{"formula": "Pmn21-HfO₂ (polar orthorhombic) as a freestanding (100) slab 8 cation layers thick", "case": "3.4 x 5.1 x 3.8 Å reference cell for hkl, uncovered surfaces", "xc": "HSE06 on r2SCAN+rVV10 geometries", "remark": "this method missed its lab check; the k-mesh can miss a band edge", "ionization energy from the bulk VBM averaged over both surfaces [eV]": 6.41}
{"formula": "a free-standing (001) film of 6 cation layers cut from monoclinic (P21/c) ZrO2", "case": "with 2 HF taken up on each face per 27 Å² cell", "xc": "one-shot HSE06 on r2SCAN+rVV10 orbitals and geometries", "remark": "not checked against measurements; sensitive to the arrangement of H; the k-mesh can miss a band edge", "ionisation potential averaged over the two faces [eV]": 8.18, "mean of the top- and bottom-surface EAs [eV]": 2.72, "calculated band gap (counting any surface states) [eV]": 5.46}